DFT results

[r2SCAN on HSE06 geometries] 4H-SiC (P63mc), B on C's site next to Cl on C's site, 4H polytype, charge -1, spin 1/2, on the hexagonal site of C and the quasi-cubic site of C, about C1 symmetry, nucleus: C with 4 Si at 1.84 to 1.90 Å, 1.84 Å from the atom with the most spin (remark: in a test radical the isotropic part was over 25% off the all-electron value): isotropic ¹³C hyperfine coupling constant = 39.5 MHz, b(¹³C) (where A∥ = a + 2b) = 2.30 MHz
[r2SCAN on HSE06 geometries] cubic diamond (C), silicon at a substitutional site adjacent to a carbon interstitial, charge +1, spin 1/2, about Cs symmetry, nucleus: C with 3 C at 1.40 to 1.49 Å and 1 Si at 1.78 Å, 2.12 Å from the atom with the most spin (remark: in a test radical the isotropic part was over 25% off the all-electron value): isotropic ¹³C hyperfine coupling constant = 102 MHz, b(¹³C) (where A∥ = a + 2b) = 12.0 MHz